DFT results

Compound; Symmetry; System; Functional; Remark; Result
Mo(NH)Cl2* → MoCl2* + NH* on the Mo/N-terminated β-Mo2N(001) surface; -; -; RPBE//rev-vdW-DF2; -; activation barrier from the adsorbed reactant 1.06 eV
amorphous phase of InGaZnO4 (3 K/ps quench); -; Ga atom (bonded to 5 O at 1.87 to 2.13 Å), defect-free, quenched sample 8; HSE06 on r²SCAN geometries; "such values missed their lab check; a learned potential made the glass"; quadrupole coupling C_Q of ⁷¹Ga 13.0 MHz
gas-phase dissociative ionization e⁻ + SiBr(OMe) → Si(OMe) + Br⁺ + 2 e⁻; -; -; PBE0-D3(BJ)//ωB97X-D3(BJ); not checked against measurements; thermochemical threshold energy at 0 K 15.69 eV
Sb-substituted SiGe (F-43m, 3.12% Sb occupancy on the Si site, 7.3×10²⁰ cm⁻³); -; ordered alloy, periodic array of neutral dopants, at the undoped r2SCAN lattice; r²SCAN; not checked against measurements; change from spin-orbit coupling in the Fermi level's depth in the band (undoped host with as many electrons in rigid bands) 0.000 eV
NbAl3; I4/mmm; H migration by the interstitial mechanism, no tunneling, in the slowest direction, along [001]; RPBE + harmonic transition-state theory on rescaled r²SCAN geometries and vibrations; not checked against measurements; "log10 of the diffusivity in m²/s (100 °C) -18.0; log10 of the diffusivity in m²/s (400 °C) -12.2; log10 of the diffusivity in m²/s (800 °C) -9.6; activation energy of diffusion (Arrhenius slope at 400 °C) 0.96 eV; log10 of the diffusion prefactor D0 in m²/s (400 °C) -5.0"
TaC (tantalum monocarbide); Fm-3m, cubic; N bound to the Ta vacancy, N next to 5 Ta, host C displaced off the lattice sites; r²SCAN; -; "vibrational energy ħω of N in the fixed host (lowest of three modes) 57 meV; vibrational energy ħω of N in the fixed host (middle of three modes) 57 meV; vibrational energy ħω of N in the fixed host (highest of three modes) 59 meV"
dissociation of adsorbed C2H6 into C2H5* and H* on Al-terminated Al3Ta(110); -; -; r²SCAN+rVV10//rev-vdW-DF2; not checked against measurements; reaction energy (each species adsorbed separately) 0.64 eV
In1 Pt2 Sr2; C2/c, monoclinic; r2SCAN structure, axes b < c < a; LAK + Boltzmann transport with a constant mean free path; not checked against measurements; "transverse orbital magnetoresistance Δρ/ρ (averaged over three axes, with field times mean free path at 100 T nm) 3.2 %; transverse orbital magnetoresistance Δρ/ρ (averaged over three axes, with field times mean free path at 1000 T nm) 68 %; longitudinal orbital magnetoresistance Δρ/ρ (averaged over three axes, with field times mean free path at 100 T nm) 1.5 %; longitudinal orbital magnetoresistance Δρ/ρ (averaged over three axes, with field times mean free path at 1000 T nm) 32 %"
layer of adsorbed NO on silicon-terminated NbSi2 (10-12); -; 1.53 nm² cell; RPBE//rev-vdW-DF2; "not checked against measurements; the surface itself rearranges"; "mean adsorption energy per adsorbate (negative if bound) (3.9 per nm²) -1.70 eV; mean adsorption energy per adsorbate (negative if bound) (5.2 per nm²) -1.66 eV"
anatase titania; -; Cr_{Ti}; G0W0@r²SCAN + r²SCAN relaxation energies; "less sure for a partly filled d or f shell; the host's gap is unsure; not converged with the cell's size; not checked against measurements"; transition level above valence band (+2/+1) 0.97 eV
Mo(110)-(2×1) with 0.5 ML of O in threefold hollow sites; -; "S atom (bonded to H and C, and to Mo of the surface; donating an H bond to O) of intact adsorbed MeSH, coverage 0.89 per nm²"; RPBE ΔSCF on r²SCAN+rVV10 geometries; "not checked against measurements; at best metastable, as a reacted form is lower"; core-level S 2p3/2 binding-energy shift (relative to S bonded to H and C in gaseous MeSH, after adding the adsorbate-free surface's work function) -0.76 eV
B4C; Cm; interstitial As, in the growth that favours it most, with chemical potentials relative to the elements of -0.51 eV for As; r²SCAN with HSE06 band edges; "a lower state may be missing; not checked against measurements"; "formation energy with Fermi level at valence band top (charge 0) 9.07 eV; formation energy with Fermi level at valence band top (charge -1) 10.91 eV; formation energy with Fermi level at valence band top (charge -2) 14.74 eV; formation energy with Fermi level at valence band top (charge -3) 17.89 eV"